DFT results

Calculations on Y₇Sc₄AlN₁₂ (Pm) with r2SCAN, harmonic yield a min. optical phonon freq. at Γ (DFT-r2SCAN, neg. if imag.) of 112 cm^-1, a highest optical phonon frequency at the Gamma point calculated with r2SCAN without LO/TO splitting of 619 cm^-1, a lowest cell-doubling phonon frequency (r2SCAN, negative if imaginary) of 67 cm^-1, a largest imaginary phonon frequency (r2SCAN, given as negative, 0 if none) of 0 cm^-1, a phonon cutoff frequency from r2SCAN of 635 cm^-1 and a mean phonon wavenumber at the r²SCAN level of 329 cm^-1.

With DFT (r2SCAN), we obtain for Si22BAsO48 (C2) an elastic shear modulus of 45 GPa and a Young's modulus of 101 GPa.